{"compound": "TlFeCrF6", "space_group": "No. 131", "method": "r2SCAN+U", "formation energy [eV/atom]": -2.62}
{"compound": "InTaS2", "space_group": "No. 194", "method": "r2SCAN+rVV10", "formation energy [eV/atom]": -1.02}
{"compound": "NiTi2N2", "space_group": "No. 139", "method": "DFT-r2SCAN", "formation energy [eV/atom]": -1.50}
{"compound": "cubic Na3PSe4", "method": "DFT-PBE", "formation energy [eV/atom]": -0.76}
{"compound": "BeSiN2", "space_group": "No. 11", "method": "DFT-PBE", "formation energy [eV/atom]": -0.79}
{"compound": "Lu2Rh3Ge", "space_group": "No. 194", "method": "DFT-r2SCAN", "formation energy [eV/atom]": -0.94}
{"compound": "SrI2", "space_group": "No. 148", "method": "r2SCAN+rVV10", "formation energy [eV/atom]": -1.89, "measured": "SrI2 (Pbca): formation enthalpy = -136.1 kcal/mol (298 K)"}
{"compound": "CeMoC2", "space_group": "No. 62", "method": "DFT-PBE", "formation energy [eV/atom]": -0.25}
{"compound": "CsZnGaS3", "space_group": "No. 20", "method": "DFT-r2SCAN", "formation energy [eV/atom]": -1.06}
{"compound": "cubic Laves phase LaIr2", "method": "DFT-PBE", "formation energy [eV/atom]": -0.70}
{"compound": "CuNi3O4", "space_group": "Cmmm", "method": "r2SCAN+U", "formation energy [eV/atom]": -1.09}
{"compound": "TcMnIr2", "space_group": "No. 51", "method": "DFT-PBEsol", "formation energy [eV/atom]": -0.27}
{"compound": "Gd2Pd2In", "space_group": "No. 127", "method": "DFT-r2SCAN", "formation energy [eV/atom]": -0.87}
{"compound": "Rb2NaGdCl6", "space_group": "No. 14", "method": "r2SCAN+rVV10", "formation energy [eV/atom]": -2.47}
{"compound": "CrMn3N", "space_group": "No. 123", "method": "DFT-PBE", "formation energy [eV/atom]": -0.17}
{"compound": "CeZrAs4", "space_group": "No. 11", "method": "DFT-r2SCAN", "formation energy [eV/atom]": -1.03}